Calculated properties

Task: estimate the DD-r2SCANH result for TaK3SeTe3 (R3m) (uniaxial strain ∥ [1-100]: +2.4%).
Answer: theoretical smallest direct gap 2.754 eV

Q: What does TASK give for ordered In0.5Ga0.5Te (P3m1)?
A: The theoretical smallest direct gap is 1.162 eV.

Q: What does DD-RSH-CAM give for AgBaBSe3 (C2/m) (at a pressure of 6 GPa)?
A: The theoretical smallest direct gap is 1.868 eV.

Task: estimate the r²SCAN result for Ba2MgN6C6O6 (R-3).
Answer: theoretical smallest direct gap 4.754 eV

Task: estimate the CAM-B3LYP result for ordered In0.75Al0.25P0.25As0.75 (Pmm2) (at a pressure of 2 GPa).
Answer: theoretical smallest direct gap 3.474 eV

Q: What does HSE06 give for BSbO4 (F-43m)?
A: The theoretical smallest direct gap is 4.250 eV.

Q: What does HSE06 give for ordered AlAs0.2Sb0.8 (R3m) (uniaxial strain ∥ [1-100]: +2%)?
A: The theoretical smallest direct gap is 0.976 eV, the energy relative to the unstrained cell is 3.106 meV/atom and the uniaxial stress, positive in tension is 1.781 GPa.

Task: estimate the HSE06 result for PbLi2GeS4 (I-42m) (+2.4% axial strain along [001] at fixed cross-section).
Answer: theoretical smallest direct gap 3.049 eV